DFT results

PBE0 run on rhombohedral CdSc4P4S in #160 finished: average volume per atom = 26 Å³/atom